Calculated properties

Calculations on the (001) surface plane of Ca2Ge3Ir4Mg [P-4m2, No. 115] (outermost layer Ca, subsurface Ir) with r²SCAN yield a work function Φ of 2.67 eV.

With r²SCAN, we obtain for the (10-11) surface plane of Fe7W6 μ phase (outermost layer half a plane of Fe, subsurface 2 Fe) a work function Φ of 4.33 eV.

Calculations on the (001) surface of In5S7 [C2/m] (ending in S over In) with r²SCAN yield a work function Φ of 4.56 eV.

With r²SCAN+rVV10, we obtain for the (10-11) surface plane of As12Sn3Sr14 [R3, No. 146] (outermost layer Sr, subsurface As) a work function Φ of 3.78 eV.

With r²SCAN, we obtain for the (110) surface of Pr11Ni4In9 [Cmmm] (ending in Pr over PrIn) a work function Φ of 2.81 eV.

Calculations on the (01-12) surface plane of Al7Au3Nd [R-3c, No. 167] (outermost layer half a plane of Al, subsurface Au) with r²SCAN yield a work function Φ of 4.20 eV.

Calculations on the (0001) surface of Er6MnBi2 [P-62m] (ending in Er3Mn over Er3Bi2) with r²SCAN+rVV10 yield a work function Φ of 3.39 eV.

Calculations on the (100) surface plane of Ga2Ta3 [P4/mbm, No. 127] (outermost layer Ga, subsurface Ta) with r²SCAN yield a work function Φ of 4.36 eV.

With r²SCAN, we obtain for the (001) surface of ThCr2Si2-type LaCo2Si2 [I4/mmm] (ending in La over Si) a work function Φ of 2.34 eV.

Calculations on the (001) surface plane of Ru3Si [P4/mmm, No. 123] (outermost layer half a plane of Si, subsurface Ru) with r²SCAN yield a work function Φ of 4.66 eV.

Calculations on the (110) surface plane of tetragonal BaNi2P4 (outermost layer half a plane of Ba, subsurface 2 P) with r²SCAN yield a work function Φ of 2.82 eV.

Calculations on the (001) surface plane of titanium diphosphide (TiP2) [Pnma, No. 62] (outermost layer P, subsurface Ti) with r²SCAN yield a work function Φ of 4.48 eV.

Calculations on the (10-10) surface of ZrMn6Sn6 [P6/mmm] (ending in ZrMn2Sn2 over 2 Sn) with r²SCAN yield a work function Φ of 4.08 eV.

With r²SCAN, we obtain for the (01-12) surface of Ca3ScAl8 [R3m] (ending in half a plane of Ca over 2 Al) a work function Φ of 3.21 eV.

Calculations on the (110) surface plane of GaScYZn [F-43m, No. 216] (outermost layer GaScYZn, subsurface GaScYZn) with r²SCAN yield a work function Φ of 3.73 eV.

With r²SCAN, we obtain for the (10-11) surface plane of Fe6Ge6Zr [P6/mmm, No. 191] (outermost layer 2 Ge, subsurface 3 Fe) a work function Φ of 4.60 eV.

With r²SCAN, we obtain for the (100) surface plane of CaLaN2Rh2 [P-4m2, No. 115] (outermost layer Rh2N, subsurface CaLaN) a work function Φ of 4.64 eV.

Calculations on the (0001) surface plane of C14 Laves phase Co2Nb (outermost layer Nb, subsurface Co) with r²SCAN yield a work function Φ of 4.08 eV.

Calculations on the (10-10) surface plane of CuGeTm [P6_3/mmc, No. 194] (outermost layer half a plane of Tm, subsurface CuGe) with r²SCAN yield a work function Φ of 2.56 eV.

Calculations on the (112) surface plane of CeIn4Pd [Cmcm, No. 63] (outermost layer In, subsurface Pd and CeIn2) with r²SCAN yield a work function Φ of 4.01 eV.

With r²SCAN, we obtain for the (10-11) surface plane of Ga5NSr6 [R-3c, No. 167] (outermost layer Ga, subsurface Sr, Sr (out of Sr2Ga) and Sr) a work function Φ of 2.66 eV.

With r²SCAN, we obtain for the (100) surface plane of LaO4Sr [Cm, No. 8] (outermost layer O, subsurface La) a work function Φ of 3.38 eV.

Calculations on the (001) surface plane of HfNZr2 [Cmc2_1, No. 36] (outermost layer half a plane of N, subsurface HfZr) with r²SCAN yield a work function Φ of 4.25 eV.

With r²SCAN, we obtain for the (0001) surface plane of CaCu5-type Cu5La (outermost layer 3 Cu, subsurface LaCu2) a work function Φ of 4.59 eV.

Calculations on the (106) surface plane of BaMg2Sn2 [P4/nmm, No. 129] (outermost layer Mg3Sn, subsurface MgSn3) with r²SCAN yield a work function Φ of 3.70 eV.

Calculations on the (110) surface plane of Al9Pd2Sr [I4_1/amd, No. 141] (outermost layer half a plane of SrAl, subsurface 2 Al) with r²SCAN yield a work function Φ of 3.82 eV.

Calculations on the (001) surface plane of PdPt2Y [P4/mmm, No. 123] (outermost layer YPd, subsurface 2 Pt) with r²SCAN yield a work function Φ of 3.69 eV.

With r²SCAN, we obtain for the (010) surface plane of Ho2NiSn6 [Cmmm, No. 65] (outermost layer Ho, subsurface Sn) a work function Φ of 2.77 eV.

Calculations on the (100) surface plane of Heusler Cu2InLa (outermost layer half a plane of Cu, subsurface LaIn) with r²SCAN yield a work function Φ of 3.82 eV.

Calculations on the (100) surface of YPdGa [Pnma] (ending in half a plane of Y over Ga) with r²SCAN yield a work function Φ of 3.41 eV.

Calculations on the (100) surface of Zr7P4 [C2/m] (ending in Zr over Zr and ZrP) with r²SCAN yield a work function Φ of 3.41 eV.

Calculations on the (101) surface plane of Ge4LaMn4Y [P4/mmm, No. 123] (outermost layer 2 Ge, subsurface 2 Mn) with r²SCAN yield a work function Φ of 4.67 eV.